First-principles data

compound	case	theory	remark	areal density of contacts from the film's Zr to the electrode's Al [per nm²]	shortest length of contacts from the film's Zr to the electrode's Al [Å]	mean length of contacts from the film's Zr to the electrode's Al [Å]	areal density of contacts from the film's Hf to the electrode's Al [per nm²]	shortest length of contacts from the film's Hf to the electrode's Al [Å]	mean length of contacts from the film's Hf to the electrode's Al [Å]
polar Pca2_1 Hf₀.₅Zr₀.₅O₂(001) slab between two IrAl(110) electrodes held at the same potential	8 cation planes thick, ordered alloy, CsCl-type IrAl strained to fit the film, abrupt single-domain model, polarization counted from cubic fluorite, at the interface that the polarization points away from	r2SCAN+rVV10	not checked against measurements	5.0	2.94	3.14	6.3	2.97	3.24